Relaxed structures from a DFT study of Co(acac)2 adsorbed on Si-terminated CoSi2(111) precovered with 5.4 Cl per nm²

They can include metastable forms and reference structures, such as a clean host or a free molecule. Learned potentials proposed many of the starting structures, and made any amorphous part.

A slab (C10Cl8Co49H14O4Si96), relaxed in rev-vdW-DF2 with the first 72 atoms held:
181
Lattice="13.1029 0 0 -6.5515 11.3475 0 0 0 30" pbc="T T F"
Si 4.368 0 6
Si 10.919 0 6
Si 1.092 1.891 6
Si 7.643 1.891 6
Si -2.184 3.783 6
Si 4.368 3.783 6
Si 1.092 5.674 6
Si 7.643 5.674 6
Si -2.184 7.565 6
Si 4.368 7.565 6
Si -5.46 9.456 6
Si 1.092 9.456 6
Co 2.184 0 6.772
Co 8.735 0 6.772
Co -1.092 1.891 6.772
Co 5.46 1.891 6.772
Co 2.184 3.783 6.772
Co 8.735 3.783 6.772
Co -1.092 5.674 6.772
Co 5.459 5.674 6.772
Co -4.368 7.565 6.772
Co 2.184 7.565 6.772
Co -1.092 9.456 6.772
Co 5.459 9.456 6.772
Si 0 0 7.544
Si 6.551 0 7.544
Si 3.276 1.891 7.544
Si 9.827 1.891 7.544
Si 0 3.783 7.544
Si 6.551 3.783 7.544
Si -3.276 5.674 7.544
Si 3.276 5.674 7.544
Si 0 7.565 7.544
Si 6.551 7.565 7.544
Si -3.276 9.456 7.544
Si 3.276 9.456 7.544
Si 2.184 0 9.088
Si 8.735 0 9.088
Si -1.092 1.891 9.088
Si 5.46 1.891 9.088
Si 2.184 3.783 9.088
Si 8.735 3.783 9.088
Si -1.092 5.674 9.088
Si 5.459 5.674 9.088
Si -4.368 7.565 9.088
Si 2.184 7.565 9.088
Si -1.092 9.456 9.088
Si 5.459 9.456 9.088
Co 0 0 9.861
Co 6.551 0 9.861
Co 3.276 1.891 9.861
Co 9.827 1.891 9.861
Co 0 3.783 9.861
Co 6.551 3.783 9.861
Co -3.276 5.674 9.861
Co 3.276 5.674 9.861
Co 0 7.565 9.861
Co 6.551 7.565 9.861
Co -3.276 9.456 9.861
Co 3.276 9.456 9.861
Si 4.368 0 10.633
Si 10.919 0 10.633
Si 1.092 1.891 10.633
Si 7.643 1.891 10.633
Si -2.184 3.783 10.633
Si 4.368 3.783 10.633
Si 1.092 5.674 10.633
Si 7.643 5.674 10.633
Si -2.184 7.565 10.633
Si 4.368 7.565 10.633
Si -5.46 9.456 10.633
Si 1.092 9.456 10.633
Si 6.56 0.027 12.169
Si 13.091 0.008 12.171
Si 3.269 1.899 12.172
Si 9.806 1.905 12.177
Si -0.004 3.79 12.177
Si 6.538 3.755 12.183
Si 3.257 5.643 12.176
Si -3.267 5.666 12.169
Si 0.025 7.557 12.176
Si 6.561 7.553 12.161
Si -3.251 9.453 12.178
Si 3.277 9.465 12.168
Co 7.657 5.653 12.93
Co -2.159 7.544 12.944
Co 4.361 7.555 12.882
Co -5.44 9.456 12.905
Co 1.107 9.491 12.944
Co 4.384 0.026 12.964
Co 10.894 0.008 12.963
Co 1.094 1.91 12.987
Co 7.636 1.887 13.026
Co -2.189 3.805 12.983
Co 4.346 3.761 12.996
Co 1.091 5.66 12.997
Si 2.189 0.005 13.618
Si 11.997 1.901 13.621
Si 5.46 5.669 13.607
Si 5.465 9.445 13.634
Si -1.077 9.467 13.612
Si 8.732 3.776 13.74
Si -4.358 7.556 13.663
Si 2.197 7.577 13.654
Si 8.735 0.013 13.783
Si 5.454 1.896 13.786
Si 2.171 3.781 13.798
Si -1.076 5.665 13.769
Si 7.649 5.7 15.221
Si -2.175 7.531 15.226
Si 4.392 7.585 15.17
Si 7.647 9.406 15.197
Si 1.108 9.499 15.243
Si 4.356 0.018 15.288
Si 1.091 1.917 15.323
Si 7.616 1.863 15.333
Si -2.154 3.821 15.289
Si 4.322 3.779 15.296
Si 1.101 5.68 15.303
Si 4.349 11.24 15.264
Co 11.979 1.816 15.866
Co 5.459 5.7 15.862
Co 2.203 7.6 15.932
Co -1.116 9.423 15.861
Co 5.506 9.367 15.916
Co -4.421 11.311 15.866
Co 8.723 3.768 16.048
Co 8.726 7.538 15.972
Co 5.409 1.874 16.137
Co -1.083 5.652 16.142
Co 2.16 3.792 16.168
Co 2.166 11.279 16.173
Si 9.87 1.886 16.52
Si 6.518 3.863 16.538
Si -3.301 9.432 16.506
Si 9.794 5.719 16.638
Si 3.335 5.787 16.612
Si 0.058 7.641 16.579
Si 3.178 1.776 16.744
Si 3.363 9.36 16.732
Si -0.086 11.233 16.741
Si 6.498 11.287 16.683
Si -0.086 3.639 16.765
Si 6.563 7.566 16.832
Co 5.973 9.783 18.32
Cl 9.265 0.956 18.372
Cl 5.962 2.829 18.352
Cl 9.166 4.588 18.407
Cl 2.704 4.698 18.387
Cl -0.654 6.591 18.372
O 6.061 7.2 18.49
O 4.041 9.486 18.451
O -5.266 9.531 18.62
Cl 2.902 1.358 18.804
Cl -0.38 3.211 18.827
Cl -0.341 10.884 18.839
H 1.415 8.972 19.001
H 2.391 7.519 19.263
H -2.658 8.492 19.38
C -4.763 8.798 19.539
C 3.42 9.351 19.645
C 6.587 7.019 19.696
C 2.183 8.528 19.654
H -3.124 10.173 19.75
H 5.966 4.999 19.995
C -3.36 9.122 19.956
O 6.056 10.626 20.023
C 7.679 7.707 20.172
C 5.881 5.976 20.497
H 4.805 6.21 20.536
H 1.773 8.453 20.668
C 3.907 9.956 20.775
C 5.122 10.697 20.874
H -3.203 8.891 21.019
H 8.106 7.357 21.112
H 6.278 5.904 21.516
H 11.584 1.283 21.746
H 3.29 9.881 21.67
C 11.896 0.266 22.042
H -0.139 0.307 22.291
H 4.753 11.318 22.917

A slab (C10Cl8Co49H14O4Si96, net moment 2.1 μB), relaxed in rev-vdW-DF2 with the first 72 atoms held:
181
Lattice="13.1029 0 0 -6.5515 11.3475 0 0 0 30" pbc="T T F"
Si 4.368 0 6
Si 10.919 0 6
Si 1.092 1.891 6
Si 7.643 1.891 6
Si -2.184 3.783 6
Si 4.368 3.783 6
Si 1.092 5.674 6
Si 7.643 5.674 6
Si -2.184 7.565 6
Si 4.368 7.565 6
Si -5.46 9.456 6
Si 1.092 9.456 6
Co 2.184 0 6.772
Co 8.735 0 6.772
Co -1.092 1.891 6.772
Co 5.46 1.891 6.772
Co 2.184 3.783 6.772
Co 8.735 3.783 6.772
Co -1.092 5.674 6.772
Co 5.459 5.674 6.772
Co -4.368 7.565 6.772
Co 2.184 7.565 6.772
Co -1.092 9.456 6.772
Co 5.459 9.456 6.772
Si 0 0 7.544
Si 6.551 0 7.544
Si 3.276 1.891 7.544
Si 9.827 1.891 7.544
Si 0 3.783 7.544
Si 6.551 3.783 7.544
Si -3.276 5.674 7.544
Si 3.276 5.674 7.544
Si 0 7.565 7.544
Si 6.551 7.565 7.544
Si -3.276 9.456 7.544
Si 3.276 9.456 7.544
Si 2.184 0 9.088
Si 8.735 0 9.088
Si -1.092 1.891 9.088
Si 5.46 1.891 9.088
Si 2.184 3.783 9.088
Si 8.735 3.783 9.088
Si -1.092 5.674 9.088
Si 5.459 5.674 9.088
Si -4.368 7.565 9.088
Si 2.184 7.565 9.088
Si -1.092 9.456 9.088
Si 5.459 9.456 9.088
Co 0 0 9.861
Co 6.551 0 9.861
Co 3.276 1.891 9.861
Co 9.827 1.891 9.861
Co 0 3.783 9.861
Co 6.551 3.783 9.861
Co -3.276 5.674 9.861
Co 3.276 5.674 9.861
Co 0 7.565 9.861
Co 6.551 7.565 9.861
Co -3.276 9.456 9.861
Co 3.276 9.456 9.861
Si 4.368 0 10.633
Si 10.919 0 10.633
Si 1.092 1.891 10.633
Si 7.643 1.891 10.633
Si -2.184 3.783 10.633
Si 4.368 3.783 10.633
Si 1.092 5.674 10.633
Si 7.643 5.674 10.633
Si -2.184 7.565 10.633
Si 4.368 7.565 10.633
Si -5.46 9.456 10.633
Si 1.092 9.456 10.633
Si 6.56 0.024 12.171
Si 13.088 0.005 12.171
Si 3.27 1.897 12.172
Si 9.802 1.907 12.174
Si -0.004 3.791 12.174
Si 6.538 3.757 12.187
Si 3.263 5.645 12.179
Si -3.268 5.67 12.168
Si 0.024 7.556 12.177
Si 6.559 7.55 12.165
Si -3.258 9.453 12.179
Si 3.275 9.461 12.168
Co 7.658 5.654 12.924
Co -2.163 7.548 12.942
Co 4.365 7.557 12.889
Co -5.452 9.453 12.916
Co 1.106 9.487 12.948
Co 4.384 0.022 12.965
Co 10.889 0.009 12.954
Co 1.092 1.907 12.984
Co 7.636 1.888 13.02
Co -2.192 3.808 12.977
Co 4.35 3.76 12.99
Co 1.093 5.659 12.996
Si 2.189 0.004 13.612
Si 11.994 1.903 13.598
Si 5.461 5.669 13.63
Si -1.077 9.466 13.617
Si 5.454 9.45 13.644
Si 8.73 3.777 13.739
Si -4.362 7.557 13.665
Si 2.197 7.575 13.651
Si 8.731 0.011 13.781
Si 5.454 1.894 13.789
Si 2.177 3.778 13.793
Si -1.077 5.669 13.764
Si 7.649 5.695 15.208
Si -2.184 7.535 15.222
Si 4.393 7.594 15.184
Si 7.632 9.404 15.219
Si 4.37 0.01 15.291
Si 1.101 1.917 15.315
Si 7.619 1.869 15.326
Si -2.166 3.834 15.28
Si 4.338 3.782 15.292
Si 1.099 5.664 15.304
Si 1.119 9.491 15.254
Si 4.33 11.257 15.255
Co 11.976 1.844 15.831
Co 5.466 5.701 15.898
Co 2.199 7.577 15.925
Co -1.113 9.415 15.868
Co 5.478 9.407 15.936
Co -4.4 11.308 15.852
Co 8.716 7.541 15.973
Co 5.425 1.868 16.14
Co 8.714 3.771 16.054
Co -1.095 5.657 16.133
Co 2.175 3.782 16.161
Co 2.167 11.284 16.166
Si 9.871 1.891 16.509
Si -3.297 9.425 16.529
Si 6.515 3.867 16.564
Si 9.786 5.723 16.634
Si 3.347 5.782 16.632
Si 0.058 7.63 16.574
Si 6.516 11.336 16.608
Si 3.196 1.775 16.734
Si -0.077 3.657 16.735
Si -0.075 11.224 16.741
Si 6.529 7.543 16.797
Si 3.327 9.337 16.786
Cl 5.971 2.759 18.346
Co 6.191 9.796 18.252
Cl 9.297 0.948 18.357
Cl 9.166 4.569 18.394
Cl 2.692 4.657 18.385
Cl -0.678 6.567 18.357
O 3.787 9.406 18.481
O 6.115 7.646 18.558
Cl 2.91 1.304 18.775
Cl -0.385 3.189 18.784
Cl -0.302 10.831 18.834
O -5.009 9.577 18.943
H 2.282 7.299 19.232
H 1.23 8.722 19.22
H 5.749 5.186 19.391
C 6.677 7.085 19.649
C 2.077 8.252 19.744
H -2.465 8.401 19.669
C 3.266 9.142 19.679
C -4.559 8.736 19.765
O 5.813 10.692 19.932
C 5.91 5.93 20.186
C 7.827 7.567 20.206
H -2.912 10.026 20.237
C -3.176 8.964 20.301
H 4.908 6.273 20.494
H 1.783 8.057 20.783
C 3.817 9.712 20.803
C 4.951 10.586 20.845
H 6.414 5.46 21.039
H 8.239 7.018 21.053
H -3.068 8.59 21.328
H 3.297 9.532 21.743
H 11.188 1.078 21.864
C 11.692 0.115 22.054
H 12.759 0.321 22.207
H 4.697 11.024 22.957

A slab (C10Cl8Co49H14O4Si96), relaxed in rev-vdW-DF2 with the first 72 atoms held:
181
Lattice="13.1029 0 0 -6.5515 11.3475 0 0 0 30" pbc="T T F"
Si 4.368 0 6
Si 10.919 0 6
Si 1.092 1.891 6
Si 7.643 1.891 6
Si -2.184 3.783 6
Si 4.368 3.783 6
Si 1.092 5.674 6
Si 7.643 5.674 6
Si -2.184 7.565 6
Si 4.368 7.565 6
Si -5.46 9.456 6
Si 1.092 9.456 6
Co 2.184 0 6.772
Co 8.735 0 6.772
Co -1.092 1.891 6.772
Co 5.46 1.891 6.772
Co 2.184 3.783 6.772
Co 8.735 3.783 6.772
Co -1.092 5.674 6.772
Co 5.459 5.674 6.772
Co -4.368 7.565 6.772
Co 2.184 7.565 6.772
Co -1.092 9.456 6.772
Co 5.459 9.456 6.772
Si 0 0 7.544
Si 6.551 0 7.544
Si 3.276 1.891 7.544
Si 9.827 1.891 7.544
Si 0 3.783 7.544
Si 6.551 3.783 7.544
Si -3.276 5.674 7.544
Si 3.276 5.674 7.544
Si 0 7.565 7.544
Si 6.551 7.565 7.544
Si -3.276 9.456 7.544
Si 3.276 9.456 7.544
Si 2.184 0 9.088
Si 8.735 0 9.088
Si -1.092 1.891 9.088
Si 5.46 1.891 9.088
Si 2.184 3.783 9.088
Si 8.735 3.783 9.088
Si -1.092 5.674 9.088
Si 5.459 5.674 9.088
Si -4.368 7.565 9.088
Si 2.184 7.565 9.088
Si -1.092 9.456 9.088
Si 5.459 9.456 9.088
Co 0 0 9.861
Co 6.551 0 9.861
Co 3.276 1.891 9.861
Co 9.827 1.891 9.861
Co 0 3.783 9.861
Co 6.551 3.783 9.861
Co -3.276 5.674 9.861
Co 3.276 5.674 9.861
Co 0 7.565 9.861
Co 6.551 7.565 9.861
Co -3.276 9.456 9.861
Co 3.276 9.456 9.861
Si 4.368 0 10.633
Si 10.919 0 10.633
Si 1.092 1.891 10.633
Si 7.643 1.891 10.633
Si -2.184 3.783 10.633
Si 4.368 3.783 10.633
Si 1.092 5.674 10.633
Si 7.643 5.674 10.633
Si -2.184 7.565 10.633
Si 4.368 7.565 10.633
Si -5.46 9.456 10.633
Si 1.092 9.456 10.633
Si 6.56 0.026 12.169
Si 13.092 0.008 12.171
Si 3.27 1.899 12.172
Si 9.806 1.905 12.177
Si -0.004 3.79 12.177
Si 6.538 3.755 12.183
Si 3.258 5.643 12.176
Si -3.267 5.666 12.169
Si 0.025 7.557 12.176
Si 6.561 7.552 12.161
Si -3.251 9.453 12.178
Si 3.277 9.465 12.168
Co 7.657 5.653 12.93
Co -2.159 7.544 12.944
Co 4.361 7.555 12.882
Co -5.44 9.456 12.905
Co 1.107 9.49 12.944
Co 4.384 0.025 12.964
Co 10.894 0.008 12.963
Co 1.094 1.91 12.987
Co 7.636 1.887 13.026
Co -2.189 3.805 12.983
Co 4.347 3.761 12.996
Co 1.092 5.66 12.997
Si 2.189 0.005 13.617
Si 11.997 1.901 13.621
Si 5.46 5.669 13.607
Si 5.465 9.445 13.634
Si -1.077 9.467 13.612
Si 8.732 3.776 13.74
Si -4.358 7.556 13.662
Si 2.197 7.577 13.654
Si 8.735 0.013 13.783
Si 5.454 1.895 13.786
Si 2.171 3.781 13.798
Si -1.076 5.665 13.769
Si 7.65 5.7 15.221
Si -2.175 7.53 15.226
Si 4.392 7.585 15.17
Si 7.647 9.405 15.197
Si 1.108 9.499 15.243
Si 4.356 0.018 15.288
Si 1.091 1.917 15.322
Si 7.616 1.862 15.333
Si -2.153 3.821 15.289
Si 4.323 3.778 15.297
Si 1.102 5.68 15.303
Si 4.35 11.24 15.264
Co 11.979 1.816 15.866
Co 5.459 5.699 15.862
Co 2.203 7.6 15.933
Co -1.116 9.422 15.861
Co 5.506 9.367 15.916
Co -4.421 11.311 15.866
Co 8.723 3.768 16.048
Co 8.726 7.538 15.972
Co 5.41 1.874 16.137
Co -1.082 5.652 16.142
Co 2.16 3.791 16.168
Co 2.167 11.279 16.173
Si 9.87 1.885 16.52
Si 6.518 3.862 16.538
Si -3.301 9.432 16.506
Si 9.795 5.718 16.638
Si 3.335 5.787 16.612
Si 0.058 7.641 16.58
Si 3.178 1.776 16.744
Si 3.364 9.36 16.732
Si -0.085 11.233 16.741
Si 6.499 11.286 16.683
Si -0.086 3.639 16.765
Si 6.563 7.566 16.831
Co 5.974 9.784 18.32
Cl 9.266 0.956 18.372
Cl 5.962 2.829 18.352
Cl 9.166 4.589 18.407
Cl 2.704 4.698 18.387
Cl -0.654 6.591 18.372
O 6.061 7.199 18.489
O 4.042 9.486 18.451
O -5.265 9.531 18.618
Cl 2.903 1.358 18.804
Cl -0.379 3.211 18.828
Cl -0.34 10.883 18.839
H 1.417 8.969 19.003
H 2.394 7.517 19.263
H -2.658 8.495 19.378
C -4.763 8.798 19.539
C 3.422 9.35 19.646
C 6.586 7.021 19.696
C 2.186 8.525 19.655
H -3.125 10.174 19.753
H 5.959 5.002 19.995
C -3.36 9.123 19.956
O 6.058 10.625 20.023
C 7.678 7.709 20.172
C 5.879 5.979 20.497
H 4.804 6.218 20.541
H 1.777 8.45 20.67
C 3.91 9.954 20.776
C 5.124 10.695 20.875
H -3.202 8.889 21.018
H 8.104 7.36 21.114
H 6.278 5.905 21.515
H 3.293 9.878 21.671
H 11.568 1.276 21.755
C 11.899 0.263 22.043
H -0.135 0.319 22.281
H 4.77 11.303 22.924

A slab (C10Cl8Co49H14O4Si96, net moment 2.1 μB), relaxed in rev-vdW-DF2 with the first 72 atoms held:
181
Lattice="13.1029 0 0 -6.5515 11.3475 0 0 0 30" pbc="T T F"
Si 4.368 0 6
Si 10.919 0 6
Si 1.092 1.891 6
Si 7.643 1.891 6
Si -2.184 3.783 6
Si 4.368 3.783 6
Si 1.092 5.674 6
Si 7.643 5.674 6
Si -2.184 7.565 6
Si 4.368 7.565 6
Si -5.46 9.456 6
Si 1.092 9.456 6
Co 2.184 0 6.772
Co 8.735 0 6.772
Co -1.092 1.891 6.772
Co 5.46 1.891 6.772
Co 2.184 3.783 6.772
Co 8.735 3.783 6.772
Co -1.092 5.674 6.772
Co 5.459 5.674 6.772
Co -4.368 7.565 6.772
Co 2.184 7.565 6.772
Co -1.092 9.456 6.772
Co 5.459 9.456 6.772
Si 0 0 7.544
Si 6.551 0 7.544
Si 3.276 1.891 7.544
Si 9.827 1.891 7.544
Si 0 3.783 7.544
Si 6.551 3.783 7.544
Si -3.276 5.674 7.544
Si 3.276 5.674 7.544
Si 0 7.565 7.544
Si 6.551 7.565 7.544
Si -3.276 9.456 7.544
Si 3.276 9.456 7.544
Si 2.184 0 9.088
Si 8.735 0 9.088
Si -1.092 1.891 9.088
Si 5.46 1.891 9.088
Si 2.184 3.783 9.088
Si 8.735 3.783 9.088
Si -1.092 5.674 9.088
Si 5.459 5.674 9.088
Si -4.368 7.565 9.088
Si 2.184 7.565 9.088
Si -1.092 9.456 9.088
Si 5.459 9.456 9.088
Co 0 0 9.861
Co 6.551 0 9.861
Co 3.276 1.891 9.861
Co 9.827 1.891 9.861
Co 0 3.783 9.861
Co 6.551 3.783 9.861
Co -3.276 5.674 9.861
Co 3.276 5.674 9.861
Co 0 7.565 9.861
Co 6.551 7.565 9.861
Co -3.276 9.456 9.861
Co 3.276 9.456 9.861
Si 4.368 0 10.633
Si 10.919 0 10.633
Si 1.092 1.891 10.633
Si 7.643 1.891 10.633
Si -2.184 3.783 10.633
Si 4.368 3.783 10.633
Si 1.092 5.674 10.633
Si 7.643 5.674 10.633
Si -2.184 7.565 10.633
Si 4.368 7.565 10.633
Si -5.46 9.456 10.633
Si 1.092 9.456 10.633
Si 6.56 0.024 12.171
Si 13.088 0.005 12.171
Si 3.27 1.897 12.172
Si 9.802 1.907 12.174
Si -0.004 3.791 12.174
Si 6.538 3.757 12.187
Si 3.263 5.645 12.179
Si -3.268 5.67 12.168
Si 0.024 7.556 12.177
Si 6.559 7.55 12.165
Si -3.258 9.453 12.179
Si 3.275 9.461 12.168
Co 7.658 5.654 12.923
Co -2.163 7.548 12.942
Co 4.365 7.557 12.889
Co -5.452 9.453 12.916
Co 1.106 9.487 12.948
Co 4.384 0.022 12.965
Co 10.889 0.009 12.954
Co 1.092 1.907 12.984
Co 7.636 1.888 13.021
Co -2.192 3.808 12.977
Co 4.351 3.76 12.99
Co 1.093 5.659 12.996
Si 2.189 0.004 13.611
Si 11.994 1.903 13.598
Si 5.461 5.67 13.63
Si -1.077 9.466 13.617
Si 5.454 9.45 13.645
Si 8.73 3.777 13.74
Si -4.362 7.557 13.665
Si 2.197 7.575 13.652
Si 8.731 0.011 13.782
Si 5.454 1.894 13.788
Si 2.176 3.778 13.793
Si -1.077 5.669 13.764
Si 7.649 5.695 15.208
Si -2.184 7.535 15.222
Si 4.393 7.594 15.184
Si 7.632 9.404 15.218
Si 4.37 0.011 15.291
Si 1.101 1.917 15.315
Si 7.619 1.869 15.326
Si -2.166 3.834 15.28
Si 4.338 3.783 15.291
Si 1.099 5.664 15.304
Si 1.118 9.492 15.254
Si 4.33 11.257 15.256
Co 11.976 1.844 15.831
Co 5.466 5.701 15.898
Co 2.199 7.577 15.925
Co -1.113 9.415 15.868
Co 5.478 9.407 15.938
Co -4.4 11.308 15.851
Co 8.716 7.541 15.972
Co 5.424 1.868 16.14
Co 8.714 3.771 16.054
Co -1.095 5.657 16.133
Co 2.175 3.782 16.161
Co 2.166 11.284 16.167
Si 9.871 1.89 16.509
Si -3.298 9.425 16.529
Si 6.515 3.868 16.564
Si 9.786 5.723 16.633
Si 3.347 5.782 16.631
Si 0.058 7.63 16.573
Si 6.516 11.337 16.609
Si 3.196 1.775 16.733
Si -0.077 3.657 16.735
Si -0.075 11.224 16.741
Si 6.529 7.543 16.797
Si 3.326 9.337 16.788
Co 6.2 9.793 18.249
Cl 5.971 2.76 18.346
Cl 9.297 0.947 18.357
Cl 9.166 4.569 18.393
Cl 2.692 4.657 18.385
Cl -0.68 6.567 18.356
O 3.783 9.408 18.484
O 6.115 7.642 18.559
Cl 2.909 1.303 18.775
Cl -0.385 3.19 18.784
Cl -0.305 10.832 18.834
O -4.998 9.566 18.931
H 2.261 7.301 19.206
H 1.226 8.735 19.226
H 5.751 5.183 19.397
C 6.678 7.083 19.65
C 2.071 8.247 19.736
H -2.457 8.409 19.664
C 3.27 9.124 19.679
C -4.553 8.73 19.762
O 5.828 10.655 19.946
C 5.912 5.929 20.19
C 7.829 7.565 20.206
H -2.915 10.025 20.246
C -3.173 8.96 20.301
H 4.91 6.273 20.498
H 1.781 8.036 20.773
C 3.836 9.662 20.812
C 4.978 10.521 20.868
H 6.416 5.461 21.044
H 8.24 7.018 21.055
H -3.063 8.578 21.326
H 3.32 9.464 21.752
H 11.258 0.98 21.961
C 11.748 0.002 22.107
H 12.819 0.185 22.254
H 4.757 10.884 22.999

A slab (C10Cl8Co49H14O4Si96, net moment 1.1 μB), relaxed in rev-vdW-DF2 with the first 72 atoms held:
181
Lattice="13.1029 0 0 -6.5515 11.3475 0 0 0 30" pbc="T T F"
Si 4.368 0 6
Si 10.919 0 6
Si 1.092 1.891 6
Si 7.643 1.891 6
Si -2.184 3.783 6
Si 4.368 3.783 6
Si 1.092 5.674 6
Si 7.643 5.674 6
Si -2.184 7.565 6
Si 4.368 7.565 6
Si -5.46 9.456 6
Si 1.092 9.456 6
Co 2.184 0 6.772
Co 8.735 0 6.772
Co -1.092 1.891 6.772
Co 5.46 1.891 6.772
Co 2.184 3.783 6.772
Co 8.735 3.783 6.772
Co -1.092 5.674 6.772
Co 5.459 5.674 6.772
Co -4.368 7.565 6.772
Co 2.184 7.565 6.772
Co -1.092 9.456 6.772
Co 5.459 9.456 6.772
Si 0 0 7.544
Si 6.551 0 7.544
Si 3.276 1.891 7.544
Si 9.827 1.891 7.544
Si 0 3.783 7.544
Si 6.551 3.783 7.544
Si -3.276 5.674 7.544
Si 3.276 5.674 7.544
Si 0 7.565 7.544
Si 6.551 7.565 7.544
Si -3.276 9.456 7.544
Si 3.276 9.456 7.544
Si 2.184 0 9.088
Si 8.735 0 9.088
Si -1.092 1.891 9.088
Si 5.46 1.891 9.088
Si 2.184 3.783 9.088
Si 8.735 3.783 9.088
Si -1.092 5.674 9.088
Si 5.459 5.674 9.088
Si -4.368 7.565 9.088
Si 2.184 7.565 9.088
Si -1.092 9.456 9.088
Si 5.459 9.456 9.088
Co 0 0 9.861
Co 6.551 0 9.861
Co 3.276 1.891 9.861
Co 9.827 1.891 9.861
Co 0 3.783 9.861
Co 6.551 3.783 9.861
Co -3.276 5.674 9.861
Co 3.276 5.674 9.861
Co 0 7.565 9.861
Co 6.551 7.565 9.861
Co -3.276 9.456 9.861
Co 3.276 9.456 9.861
Si 4.368 0 10.633
Si 10.919 0 10.633
Si 1.092 1.891 10.633
Si 7.643 1.891 10.633
Si -2.184 3.783 10.633
Si 4.368 3.783 10.633
Si 1.092 5.674 10.633
Si 7.643 5.674 10.633
Si -2.184 7.565 10.633
Si 4.368 7.565 10.633
Si -5.46 9.456 10.633
Si 1.092 9.456 10.633
Si -0.001 0.018 12.175
Si 6.555 0.014 12.171
Si 3.262 1.914 12.182
Si 9.837 1.902 12.181
Si -0.025 3.791 12.178
Si 6.544 3.787 12.179
Si 3.277 5.683 12.179
Si 9.821 5.653 12.18
Si 0 7.55 12.167
Si 6.561 7.551 12.175
Si -3.281 9.442 12.17
Si 3.303 9.456 12.18
Co 4.359 0.001 12.902
Co -2.176 7.547 12.927
Co 1.097 9.455 12.893
Co 7.629 9.464 12.928
Co 10.934 0.008 12.978
Co 1.075 1.918 12.966
Co 7.654 1.912 12.965
Co 4.361 3.804 12.975
Co 10.907 3.783 13.007
Co 1.087 5.669 12.956
Co 7.639 5.655 12.968
Co 4.396 7.563 12.965
Si 8.741 0.006 13.643
Si 5.453 1.894 13.645
Si -4.366 7.56 13.649
Si 2.183 0.011 13.664
Si 2.181 3.8 13.735
Si -1.097 5.67 13.744
Si 2.196 7.572 13.661
Si -1.089 9.457 13.652
Si 5.47 9.464 13.739
Si 11.998 1.899 13.762
Si 8.727 3.778 13.783
Si 5.466 5.667 13.765
Si 1.101 1.921 15.247
Si 1.096 5.724 15.235
Si -2.147 7.61 15.211
Si -5.43 9.489 15.207
Si 1.083 9.454 15.16
Si -2.202 11.295 15.19
Si 7.636 1.899 15.294
Si 4.373 3.794 15.289
Si 10.886 3.797 15.31
Si 7.646 5.666 15.26
Si 4.415 7.593 15.253
Si 4.367 11.342 15.292
Co 5.423 1.842 15.904
Co -4.342 7.603 15.923
Co 2.152 11.309 15.906
Co 2.179 0.007 15.97
Co 2.2 7.578 15.957
Co -1.081 9.453 15.966
Co 11.973 1.867 16.098
Co 2.167 3.789 16.065
Co 8.694 3.769 16.142
Co 5.476 5.64 16.119
Co -1.088 5.689 16.081
Co 5.474 9.436 16.078
Si -0.007 3.79 16.54
Si 0.058 0.012 16.615
Si 3.293 1.821 16.584
Si 3.264 5.738 16.604
Si -3.292 5.771 16.574
Si 6.649 7.588 16.586
Si 3.208 9.444 16.597
Si -0.024 11.33 16.603
Si 0.066 7.663 16.669
Si -3.262 9.464 16.682
Si 9.742 1.778 16.756
Si 6.466 3.639 16.776
Cl 9.215 4.676 18.316
Cl -0.666 6.436 18.333
Cl 5.9 6.542 18.327
Cl -0.511 2.768 18.367
Cl 2.655 4.644 18.381
Cl 5.963 10.262 18.375
Cl 9.572 1.396 18.842
Cl 6.255 3.315 18.875
H 0.822 9.205 19.157
H 2.055 1.459 19.472
H 5.588 0.813 19.784
H 3.661 2.224 19.754
H 1.031 10.867 19.787
C -1.579 11.274 19.934
C 0.543 9.901 19.965
C -0.952 10.027 20.038
C 3.588 0.085 20.072
C 2.963 1.449 20.094
O -1.58 8.918 20.235
O -3.792 10.457 20.238
Co -3.387 8.684 20.454
H -2.284 4.501 20.845
O -2.965 6.933 20.818
H 5.396 8.229 20.783
O 7.922 8.47 20.788
H 0.919 9.466 20.904
H 2.649 1.683 21.125
C 9.344 6.009 21.241
C 7.33 7.41 21.222
C 7.971 6.187 21.443
H 9.292 3.865 21.541
C 5.869 7.585 21.535
C 10.007 4.697 21.558
H 5.345 6.622 21.584
H 7.379 5.34 21.79
H 5.77 8.088 22.51
H -2.648 4.753 22.564
